First-principles data

1. As₂O₈Zn₃ (P1̄, No. 2): SCAN+rVV10 hole mass (harmonic mean over directions) 1.685 m_e
2. F₆PdSr (R3̄m, No. 166): TASK (remark: doubtful) hole mass (harmonic mean over directions) 4.801 m_e
3. O₃SrTi (R3m, No. 160): r²SCAN (remark: doubtful) hole mass (harmonic mean over directions) 1.173 m_e
4. InMg₂NaSe₄ (I4̄2m, No. 121): PBEsol hole mass (harmonic mean over directions) 0.696 m_e, shear modulus (Hill average) 10.58 GPa, Young's modulus (Hill average) 29.09 GPa, elastic constant C11 52.49 GPa, elastic constant C12 33.75 GPa
5. GaIn₃Se₄ (Cm, No. 8), 2D sheet, 1 layer: r2SCAN+D3(BJ) (remark: doubtful) hole mass (harmonic mean over directions) 5.425 m_e
6. LaCoPoO6 (P312): optPBE-vdW (remark: doubtful) hole mass (harmonic mean over directions) 2.880 m_e
7. Ag₂BeSe₂SiTe₂ (C2, No. 5): LAK (remark: doubtful) hole mass (harmonic mean over directions) 0.868 m_e
8. InPbClI2 (Cmcm), sheet, 2 layers: LDA (remark: doubtful) hole mass (harmonic mean over directions) 0.614 m_e
9. Cd5SSeTe3 (Cm): PBEsol hole mass (harmonic mean over directions) 0.404 m_e, shear modulus (Hill average) 14.91 GPa, Young's modulus (Hill average) 40.36 GPa, Poisson's ratio (Hill average) 0.353, longitudinal speed of sound in a polycrystal 3.398 km/s
10. Br₅Cs₂Na₃ (C2/m, No. 12): r²SCAN (remark: doubtful) hole mass (harmonic mean over directions) 1.587 m_e
11. FrH₃K₂ (P3̄m1, No. 164): r²SCAN hole mass (harmonic mean over directions) 0.836 m_e
12. Bi₂F₁₂Zn (P1̄, No. 2): LDA (remark: doubtful) hole mass (harmonic mean over directions) 6.978 m_e